| Formula | Symmetry | Case | Method | Remark | Result |
|---|---|---|---|---|---|
| Zr₅VRu₄(110) | P4/mmm, no. 123 | film 9.1 angstroms in thickness | r²SCAN | doubtful | density of states within about 0.2 eV of the Fermi level 0.660 states/eV per atom; spin polarisation near the Fermi level 4.62 %; largest spin moment on one atom 2.769 μB |
| SnBiSbTe₄ | P2/m, no. 10 | atomically thin sheet, 1L | r2SCAN+rVV10 | doubtful | hole mass (harmonic mean over directions) 0.172 m_e |
| CoPt4 | I4/m | (110) surface, 4.3 Å film | GGA-PBEsol | - | net magnetic moment 0.68 μB per atom |
| Ni₅Ga₂Sb(100) | I4/mmm, no. 139 | film 5.6 angstroms in thickness | r2SCAN+rVV10 | - | density of states within about 0.2 eV of the Fermi level 0.695 states/eV per atom |
| Co₂FeAl | Fm3̄m, no. 225 | lithium atom occupying a cobalt lattice site (Li_Co), on 1 of 16 sublattice sites | GGA-PBEsol | - | density of states within about 0.4 eV of the Fermi level 0.471 states/eV per atom; spin polarisation near the Fermi level -10.27 %; net spin moment of the cell 37.7 μB; largest spin moment on one atom 2.681 μB |
| Ti₅Ru₃(110) | P4/mmm, no. 123 | film 4.3 angstroms in thickness | r²SCAN | - | mean distance to the nearest neighbour 2.444 Å; distance between the film's outermost nuclei 2.123 Å; shortest distance between two atoms 2.414 Å |
| CsCdZn₃As₃ | Pmm2, no. 25 | neutral vacancy on the arsenic sublattice (V_As) (next to 2 Cd and 2 Zn), calculated in a cell of 32 atoms | r²SCAN | doubtful: the moment doesn't fit the electron count, so bands are partly filled on this k-mesh | net spin moment of the cell 0.556 μB; largest spin moment on one atom 0.087 μB |
| Co₄PtNi₈(100) | C2/m, no. 12 | film 3.9 angstroms in thickness | GGA-PBEsol | - | density of states within about 0.2 eV of the Fermi level 1.484 states/eV per atom; spin polarisation near the Fermi level -75.76 %; largest spin moment on one atom 1.980 μB |